First-principles data

| Formula | Symmetry | Theory | Electronic density of states at the Fermi level N(EF) [per eV per atom] |
|---|---|---|---|
| Zr6Co16Al7 | Fm-3m | r2SCAN | 0.69 |
| orthorhombic Ti-Pd-Zn compound Ti5Pd4Zn | Pmmm, No. 47 | r2SCAN | 0.78 |
| tetragonal lanthanum palladium gold germanide La2PdAu3Ge4 | P4mm, No. 99 | r2SCAN | 0.39 |
| rhombohedral Sc8CO3N4 | R-3m, No. 166 | r2SCAN | 0.17 |
| orthorhombic V-Mo compound V15Mo | Cmmm, No. 65 | r2SCAN | 1.45 |
| cubic magnesium indium chromium selenide MgInCr4Se8 | F-43m, No. 216 | r2SCAN | 0.43 |
| MnFe | Imma | r2SCAN | 0.51 |
| rhombohedral Sc-Zr compound Sc2Zr3 | R-3m, No. 166 | r2SCAN | 1.39 |
| orthorhombic aluminum zirconium nitride AlZr6N4 | Cmcm, No. 63 | r2SCAN | 0.37 |
| tetragonal Sc-Mg-Zr compound ScMgZr2 | P4mm, No. 99 | r2SCAN | 1.11 |
| orthorhombic lanthanum cobalt phosphide La2CoP | Amm2, No. 38 | r2SCAN | 0.47 |
| NiZr2N2 | I4/mmm | r2SCAN | 0.40 |
| Ba2Pt4SnSb3 | P-4m2 | r2SCAN | 0.47 |
| Sc3Rh7As4 | C2/m | r2SCAN | 0.57 |
| CaPtP | Pmc21 | r2SCAN | 0.051 |
| tetragonal Zr-Pd-Al compound ZrPd2Al5 | I4/mmm, No. 139 | r2SCAN | 0.18 |